DFT results

TASK gives a near-interface O vacancy with 2 Y replacing 2 adjacent Hf, for monoclinic HfO2(001) on amorphous SiO2 (z = 0.2 Å into m-HfO2, with z = 0 at interface 1) (remark: one site in one model; shallow levels aren't counted; the defect moves or rebonds away from this site) a thermodynamically stable charge state at EF = E_VBM of monoclinic HfO2 of 0.00 e and an equilibrium charge state q for EF at the monoclinic HfO2 CBM of -2 e.